First-principles data

Calculations on the reaction PH3(g) → PH2* + H* (dissociative adsorption) at the two atoms of one dimer (bare Si and bare Si) on Si(001)-(2×1) with all other surface sites capped by Br (lateral cell area of 2.36 nm²) with transition-state theory on r2SCAN+rVV10 (remark: this method missed its lab check on barriers) yield a lg(k/s⁻¹), adsorbed state → TS, at 400 °C of 8.3, a lg(k/s⁻¹), adsorbed state → TS, at 600 °C of 9.3, a lg(k/s⁻¹), adsorbed state → TS, at 800 °C of 9.9 and a lg(k/s⁻¹), adsorbed state → TS, at 1000 °C of 10.4.